First-principles data

Calculations on Sc3SeI4Cl3 (No. 156) with r²SCAN+rVV10 yield a main component V_zz of the EFG tensor at Cl of -6.84 ×10²¹ V/m², a Cl-site field-gradient asymmetry parameter of 0.37, a magnitude of the Cl quadrupole coupling constant of 13.5 MHz and a Cl NQR frequency ν_NQR (highest line) of 6.90 MHz. With r²SCAN+rVV10, we obtain for C12H12ClCuN4O4S4 (P-1) a hole effective mass m_h* at 3° from [010] of 3.5 mₑ and a hole effective mass at 2° from the a axis of 12 mₑ. With r²SCAN shifted to the HSE06 gap, we obtain for Cm2Zr2O7 (No. 227) a refractive index extrapolated to infinite wavelength of 2.08, an ε_inf of 4.33, a RI at 589 nm of 2.12, an Abbe number of 38, an energy at which direct absorption first reaches 1 per micrometre of 4.64 eV and a computed optical absorption onset relative to E_g of 0.57 eV. With hybrid DFT (HSE06), we obtain for In2Te5 (No. 87) a computed direct gap E_g^dir of 1.58 eV, a computed band-gap energy (incl. SOC) of 1.46 eV and a computed smallest direct gap including spin–orbit coupling (SOC) of 1.53 eV. Calculations on Mn2ThGe2 (No. 139) with DFT (r2SCAN) yield an ω_p of 2.36 eV, a root-mean-square Fermi velocity of 3.99 ×10⁵ m/s, a bulk resistivity × electron mean free path of 36.3 ×10⁻¹⁶ Ω m², a smallest intraband plasma frequency of 1.96 eV, an ω_p,max of 3.01 eV and a figure of merit ρλ along the optimal transport axis of 23.8 ×10⁻¹⁶ Ω m². With r²SCAN+rVV10, we obtain for C16H22O2 (No. 2) a m_e* of 8.70 mₑ. With DFT (r2SCAN), we obtain for PuHSe (No. 187) a real permittivity ε′ at 633 nm of 7.8 and an imaginary permittivity ε″ at 633 nm of 1.5. Calculations on Ba3Pd3Ga (C2/m) with DFT (r2SCAN) yield a ΔE_f of -0.62 eV atom⁻¹. With r²SCAN+rVV10, we obtain for LaAsTe (P4/nmm) a (ρλ)_max (worst transport axis) of 53.9 ×10⁻¹⁶ Ω m². Calculations on La2Cu3AuSn4 (P-4m2) with DFT (r2SCAN) yield a DOS(E_F) of 0.37 per eV per atom. Calculations on Sr2Ca2Cu3GaO9 (Ima2) with hybrid DFT (HSE06) yield a maximum absolute local magnetic moment on Cu (atomic-sphere integration) of 0.63 Bohr magnetons. With DFT (r2SCAN), we obtain for Ca2Pt4Al3Si (P-4m2) an intensity reflection coefficient at 450 nm of 54 %, an intensity reflection coefficient at 550 nm of 63 %, an intensity reflection coefficient at 633 nm of 69 % and an intensity reflection coefficient at 650 nm of 69 %. Calculations on MgSnGeBr6 (P42nm) with r²SCAN+rVV10 yield a ΔE_f of -0.96 eV atom⁻¹. With DFT (r2SCAN), we obtain for Sr3Se3O8Cl2 (No. 62) a hull distance of 0.0 meV atom⁻¹, an atomisation energy per atom of 4.39 eV atom⁻¹ and a ρ of 4.14 g/cm3. With DFT (r2SCAN), we obtain for Ni3Zr2As3 (No. 62) an As 4p PDOS per atom integrated over occupied states of 3.8 and an As 4p-band center vs. E_F (occupied states) of -4.61 eV. With r²SCAN+rVV10, we obtain for UAcRb2Te4 (No. 10) an on-site magnetic moment m_U of 2.85 Bohr magnetons.